DFT results

We ran DFT (PBE) on potassium niobium selenide (K3NbSe4) (space group R3c, no. 161) and found that its electron band mass is 1.03 mₑ.
We ran PET-OMat-S (machine-learned potential) on Ga2Al2Bi3As (space group Fmm2) and found that its formation enthalpy is -0.02 eV/atom.
When a corundum-type gallium oxide(10-11) slab (film thickness 8.3 Å) is calculated with DFT (PBEsol), the surface energy σ is 1.44 J/m2.
We ran PBEsol+D3 on Ga4Al2As5P (space group P1, no. 1) and found that its formation enthalpy is -0.35 eV/atom.